According to DFT (r2SCAN), a substitutional F impurity at the O site (FO) in α-aluminum oxide (charge state -1) has a net Bader charge of one aluminum atom located 1.6 Å from the centre of the defect of 1.84 e, a net Bader charge of one aluminum atom located 1.8 Å from the centre of the defect of 2.51 e, a net Bader charge of one aluminum atom located 2.2 Å from the centre of the defect of 2.45 e, a net Bader charge of one aluminum atom located 2.4 Å from the centre of the defect of 1.89 e, a net Bader charge of one oxygen atom located 2.5 Å from the centre of the defect of -1.67 e and an avg. Bader charge (3 O sites, 2.6 Å from defect center) of -1.66 e.